First-principles data

Compound, Symmetry, System, Method, Result
MgSc4B4ON2, "P3m1, trigonal", -, DFT (r2SCAN), modulus of rigidity 135 GPa; Young's modulus (Y) 327 GPa
VNb2O4, "Pbcn, orthorhombic", -, r²SCAN+U, bulk elastic modulus 176 GPa
HfPd6O8, "Fm-3m, cubic", "gap: HSE06, wavelength: 270, period: 109, width: 33, height: 163", "r²SCAN with the gap of HSE06, with independent particles", refractive index n of the film at 270 nm 2.52; 270 nm k value of the film 1.62
Au4SiSe4, "I-42m, tetragonal", temperature: 300, Boltzmann equation in r²SCAN+rVV10, "κl,avg (300 K, phonon BTE, r2SCAN) 1.26 W/(m K); 300 K lattice thermal conductivity (LTC) in the lowest-κ direction from r2SCAN Boltzmann transport calculations 0.76 W/(m K); κL,max/κL,min at 300 K (r2SCAN, BTE) 1.97; r2SCAN BTE mode-averaged phonon linewidth normalized by frequency at 300 K 2.82 %; proportion of κL due to wave-like phonon tunnelling at 300 K (Boltzmann equation, r2SCAN) 6.90 %"